Simulation summary

Formula, System, Method, Remark, Result
"amorphous mixed oxide of indium, gallium and zinc in the atomic proportions 10:1:1", "In atom (bonded to 6 O; 3.29 Å from the defect) at an O vacancy (charge +2; the missing O was bonded to 3 In; nearest metals In at 1.8 Å, In at 2.4 Å, In at 2.5 Å, In at 3.2 Å and In at 3.3 Å)", DFT-r2SCAN, "not checked against measurements; a learned potential made the glass; without the cell's charged background, about 0.2 eV higher per unit of positive charge; with the core hole its sign may differ", initial-state In 1s core-level binding energy shift relative to the In average in the defect-free film -0.16 eV; change in the atom's initial-state In 1s binding energy on introducing the defect -0.21 eV
amorphous indium-zinc oxide (2:1 In:Zn), "O atom (bonded to 2 In and 1 Zn at 1.88 to 2.13 Å), defect-free quenched configuration #6", DFT-r2SCAN, such values missed their lab check; a learned potential made the glass, ¹⁷O quadrupole coupling C_Q (eQV_zz/h) 5.71 MHz; EFG tensor asymmetry 0.60
SiH3Cl* → SiH3* + Cl* on Si-terminated C54-TiSi2(111) with 5.9 I/nm² preadsorbed, in-plane cell area 1.36 nm², r²SCAN+rVV10//rev-vdW-DF2, not checked against measurements; the surface itself rearranges; the layer has a lower arrangement that the search missed, ΔE_rxn (species adsorbed separately) -0.24 eV
adsorbate-free (100) surface of Si0.5Ge0.5 with p(2×2)-ordered tilted dimers, "C atom (in C2H5; bonded to 3 H and C) of reacted GaEt3 (split into C4H10Ga (on Ge) and C2H5 (on Si)), adsorbate coverage of 0.82 per nm²", r²SCAN ΔSCF on r²SCAN+rVV10 geometries, "its lab check passed, but had no case like this; one random arrangement of the alloy; other products may be lower", binding energy Eb of the carbon 1s level with respect to the vacuum level of the surface without adsorbates (calibrated to one measured line) 289.40 eV